the gas-phase dissociative electron attachment e⁻ + GaMe2(OiPr) → GaMe2 + OiPr⁻ was studied in ωB97M-V//ωB97X-D3(BJ) (remark: not checked against measurements), where its thermochemical threshold at 0 K equals 2.39 eV.
the gas-phase reaction e + Ir(CO) → CO⁺ + Ir + 2e was studied in r2SCAN-D4//ωB97X-D3(BJ) (remark: not checked against measurements), where its thermochemical threshold at 0 K equals 16.97 eV.
the gas-phase dissociative ionization e⁻ + WCl3(OH) → WCl3 + OH⁺ + 2 e⁻ was studied in CCSD(T)//ωB97X-D3(BJ) (remark: not checked against measurements), where its thermochemical threshold at 0 K equals 17.04 eV.
Within B2GP-PLYP-D3(BJ)//ωB97X-D3(BJ), electron-impact cracking of MnH(CO) gas to MnH⁺ + CO + 2e⁻ (remark: not checked against measurements; spin-contaminated) is found to have a thermochemical threshold at 0 K of 7.43 eV.
the gas-phase ion-pair formation e⁻ + Ru(allyl)Br → RuBr⁻ + allyl⁺ + e⁻ was studied in ωB97M-V//ωB97X-D3(BJ) (remark: not checked against measurements), where its thermochemical threshold at 0 K equals 9.62 eV.
the dissociative attachment process e + MoHF3 → F⁻ + MoHF2 in the gas phase was studied in B2GP-PLYP-D3(BJ)//ωB97X-D3(BJ) (remark: not checked against measurements), where its thermochemical threshold at 0 K equals 1.84 eV.
Within B2GP-PLYP-D3(BJ)//ωB97X-D3(BJ), F⁺ fragment ion production via e⁻ + RuFCl2 → RuCl2 + F⁺ + 2e⁻ in the gas phase (remark: not checked against measurements; an electronic state is unsure) is found to have a thermochemical threshold at 0 K of 20.61 eV.
Within r2SCAN-D4//ωB97X-D3(BJ), the gas-phase dissociative electron attachment e⁻ + BMe2(CH2tBu) → BMe(CH2tBu) + CH3⁻ (remark: not checked against measurements) is found to have a thermochemical threshold at 0 K of 4.07 eV.
Within ωB97M-V//ωB97X-D3(BJ), the gas-phase dissociative ionization e⁻ + SiH(NHMe) → Si(NHMe) + H⁺ + 2 e⁻ (remark: not checked against measurements) is found to have a thermochemical threshold at 0 K of 16.71 eV.
Cl⁺ fragment ion production via e⁻ + GeCl3I → GeCl2I + Cl⁺ + 2e⁻ in the gas phase was studied in r2SCAN-D4//ωB97X-D3(BJ) (remark: not checked against measurements), where its thermochemical threshold at 0 K equals 16.60 eV.
the gas-phase dissociative electron attachment e⁻ + HMe-amd → CH3NHC(CH3)NCH2⁻ + H (parent molecule: N,N'-dimethylacetamidine) was studied in r2SCAN-D4//ωB97X-D3(BJ) (remark: not checked against measurements), where its thermochemical threshold at 0 K equals 3.45 eV.
Within CCSD(T)//ωB97X-D3(BJ), the gas-phase ion-pair formation e⁻ + SbCl2(NCO) → SbCl2⁺ + NCO⁻ + e⁻ (remark: not checked against measurements) is found to have a thermochemical threshold at 0 K of 8.11 eV.